rock salt SiC
functional: rev-vdW-DF2
formation energy from the elements: 0.45 eV/atom
measured: SiC (phase not stated): formation enthalpy = -15.2 kcal/mol

Mo1 Ta1 Te4 [#187]
functional: r2SCAN+rVV10
remark: doubtful: it includes the strain energy of another functional's geometry
formation energy from the elements: -0.33 eV/atom

Co1 Ge1 Sm1 [#62]
functional: DFT-PBE
formation energy from the elements: -0.60 eV/atom

Al1 B3 N4 [#12]
functional: optB88-vdW
remark: doubtful: it includes the strain energy of another functional's geometry
formation energy from the elements: -1.11 eV/atom

Mg6AuPd [P4/mmm]
functional: WC
remark: doubtful: it includes the strain energy of another functional's geometry
formation energy from the elements: -0.35 eV/atom

InBSb2 [R3]
functional: r2SCAN+D3(BJ)
remark: doubtful: it includes the strain energy of another functional's geometry
formation energy from the elements: 0.34 eV/atom

HfGeSiS6 [P2]
functional: DFT-PBE
formation energy from the elements: -0.54 eV/atom

Hf1 O8 Si2 Zr1 [#3]
functional: DFT-PBEsol
formation energy from the elements: -3.02 eV/atom

CdSnS2 [R3m]
functional: r2SCAN+rVV10
formation energy from the elements: -0.45 eV/atom

Al1 B1 N2 [#38]
functional: r2SCAN+rVV10
remark: doubtful: it includes the strain energy of another functional's geometry
formation energy from the elements: -0.94 eV/atom

In2 S1 Te1 [#69]
functional: DFT (LDA)
formation energy from the elements: -0.34 eV/atom

LiTi3O6 [P-3m1]
functional: PBE+D3(BJ)
formation energy from the elements: -2.80 eV/atom

Ba3 Nb2 O9 Zr1 [#123]
functional: DFT-PBE
remark: doubtful: it includes the strain energy of another functional's geometry
formation energy from the elements: -2.96 eV/atom

Cd1 Cu2 Se4 Zr1 [#121]
functional: DFT-PBE
remark: doubtful: it includes the strain energy of another functional's geometry
formation energy from the elements: -0.62 eV/atom

Cl2 Cs1 Rb1 [#166]
functional: PET-MAD-S 1.6 (machine-learned potential)
formation energy from the elements: -2.25 eV/atom

C49 TiSi₂
functional: DFT-PBEsol
formation energy from the elements: -0.67 eV/atom
measured: TiSi2 (Fddd): formation enthalpy = -42.9 kcal/mol (298 K)